Simulation summary

dolomite-type BaB2TiO6, +3% strain applied along the [0001] axis by DFT-PBEsol -> lowest optical phonon frequency at Γ (imaginary shown as negative) 87.77 cm-1, direction-averaged optical dielectric constant 4.119, direction-averaged n(0) 2.030, birefringence Δn (ne − no) -0.244
CaCd2 (I4/mmm) by PET-OMat-S (machine-learned potential) (remark: doubtful: it relaxed to a cell whose proportions differ from the given one's by over 8%) -> lowest optical phonon frequency at Γ (imaginary shown as negative) 82.70 cm-1
low quartz (SiO2) by DFT (LDA) -> lowest optical phonon frequency at Γ (imaginary shown as negative) 136.9 cm-1
Ge7Si5 (C2) by PET-MAD-S 1.6 (machine-learned potential) -> lowest optical phonon frequency at Γ (imaginary shown as negative) 89.40 cm-1
HgB2TiO6 (R-3) by MACE-MPA-0 (machine-learned potential) -> lowest optical phonon frequency at Γ (imaginary shown as negative) 92.66 cm-1
wurtzite BeO (P63mc), +0.8% biaxial strain in the (10-10) plane by DFT-PBEsol -> lowest optical phonon frequency at Γ (imaginary shown as negative) 320.2 cm-1
TiO2 (titanium oxide) (Pnma), +0.75% shear deformation between [100] and [001] by DFT-PBEsol -> lowest optical phonon frequency at Γ (imaginary shown as negative) 26.28 cm-1
WMoSe4, sheet, +2.25% uniaxial strain in its plane, at right angles to a shortest lattice vector, other dimensions held by MACE-MPA-0 (machine-learned potential) -> lowest optical phonon frequency at Γ (imaginary shown as negative) 97.76 cm-1
ZrTiSiGe (Pmmm) by DFT-PBE -> lowest optical phonon frequency at Γ (imaginary shown as negative) 33.12 cm-1
TiSi4C5 (I-4m2) by PET-MAD-S 1.6 (machine-learned potential) -> lowest optical phonon frequency at Γ (imaginary shown as negative) 170.0 cm-1
ZnFe2HfO6 (R3) by DFT-PBE -> lowest optical phonon frequency at Γ (imaginary shown as negative) 109.6 cm-1
PtS (platinum sulfide) (P42/mmc), (001) biaxial strain, ε = -2% by GFN1-xTB (tight binding) (remark: doubtful: it relaxed to a cell whose proportions differ from the given one's by over 8%) -> lowest optical phonon frequency at Γ (imaginary shown as negative) 74.28 cm-1
Si2GeSn (R3m), uniaxially strained by +2.4% along [1-100], zero transverse strain by DFT-r2SCAN (remark: doubtful: differences from other cells or methods may come from unequal k-meshes, smearings or other settings) -> lowest optical phonon frequency at Γ (imaginary shown as negative) 67.51 cm-1
In2AlGaSbAs3 (R3m) by MACE-MPA-0 (machine-learned potential) -> lowest optical phonon frequency at Γ (imaginary shown as negative) 34.75 cm-1
Hf2ZrVO8 (hafnium zirconium vanadium oxide) (C2/m) by MACE-MPA-0 (machine-learned potential) -> lowest optical phonon frequency at Γ (imaginary shown as negative) -78.45 cm-1
TiAl2 (Cmmm), -1% uniaxial strain along [010] by PET-OMAD-S (machine-learned potential) -> lowest optical phonon frequency at Γ (imaginary shown as negative) 218.4 cm-1
Sr2PbZrO6 (strontium lead zirconium oxide) (Fm-3m), at p = 7.5 GPa by DFT-PBEsol -> lowest optical phonon frequency at Γ (imaginary shown as negative) -207.2 cm-1
Ruddlesden-Popper Ba2PbO4, +3.6% shear deformation between [001] and [110] by PET-OMAD-S (machine-learned potential) -> lowest optical phonon frequency at Γ (imaginary shown as negative) 60.21 cm-1
ScNiSb (F-43m), on the lattice of ScPtSb by DFT-PBE -> lowest optical phonon frequency at Γ (imaginary shown as negative) 146.9 cm-1
TaWMoS6 (tantalum tungsten molybdenum sulfide), 2D sheet, biaxial in-plane strain ε = +1.2% by DFT-r2SCAN -> lowest optical phonon frequency at Γ (imaginary shown as negative) 92.98 cm-1
Bi2Te2S (R-3m) by r²SCAN+rVV10 -> lowest optical phonon frequency at Γ (imaginary shown as negative) 36.65 cm-1
Cd2Hg2Se3Te (Pm) by DFT-PBEsol -> lowest optical phonon frequency at Γ (imaginary shown as negative) 15.99 cm-1
InS (indium sulfide), 2D sheet by PET-OMAD-S (machine-learned potential) -> lowest optical phonon frequency at Γ (imaginary shown as negative) 32.44 cm-1
WSe3 (tungsten selenide) (Pm-3m) by DFT-r2SCAN -> lowest optical phonon frequency at Γ (imaginary shown as negative) -62.69 cm-1
LuVN2F2 (P-4m2) by PET-MAD-S 1.6 (machine-learned potential) -> lowest optical phonon frequency at Γ (imaginary shown as negative) -265.1 cm-1
MgZnO2 (magnesium zinc oxide) (P4/mmm), (001) biaxial strain, ε = +1.5% by DFT-PBEsol -> lowest optical phonon frequency at Γ (imaginary shown as negative) 172.9 cm-1, direction-averaged optical dielectric constant 4.323, direction-averaged n(0) 2.079, birefringence Δn (ne − no) -0.011
La2ScAlO6 (lanthanum scandium aluminum oxide) (P4/mmm) by MACE-MPA-0 (machine-learned potential) -> lowest optical phonon frequency at Γ (imaginary shown as negative) -94.82 cm-1
intermetallic AgAl3 (P4/mmm) by PET-OMAD-S (machine-learned potential) -> lowest optical phonon frequency at Γ (imaginary shown as negative) 79.46 cm-1
Ga2AsSb (P3m1) by DFT (LDA) -> lowest optical phonon frequency at Γ (imaginary shown as negative) 47.05 cm-1
fluorite-type PtAl2 by DFT-PBEsol -> lowest optical phonon frequency at Γ (imaginary shown as negative) 238.6 cm-1
intermetallic Ru2CoNiAl4 (R-3m) by SevenNet-0 (machine-learned potential) -> lowest optical phonon frequency at Γ (imaginary shown as negative) 100.3 cm-1
HfTiS2Se2 (C2), cell parameters taken from HfSnS2Se2 by PET-OMat-S (machine-learned potential) -> lowest optical phonon frequency at Γ (imaginary shown as negative) 40.16 cm-1